MoP (space group P-6m2), Ca on Mo's site
functional: r2SCAN meta-GGA
Bader charge of Ca: 1.21 e
magnetic moment of Ca: 0 μB
relaxation volume: 11.6 Å³
shortest Ca-P distance: 2.60 Å
shortest Ca-Mo distance: 3.19 Å

alpha-aluminum(III) oxide, C(O)-Ca(Al) associate, charge +1, atom: Ca with 5 O at 2.11 to 2.54 Å and 1 C at 2.46 Å, part of the defect
functional: r2SCAN meta-GGA
Bader charge of Ca (ground state): 1.51 e

cubic calcium difluoride, Y(Ca)-V(F) associate, charge 0, atom: Ca with 7 F at 2.36 to 2.44 Å, 2.3 Å from the defect
functional: r2SCAN meta-GGA
Bader charge of Ca (ground state): 1.59 e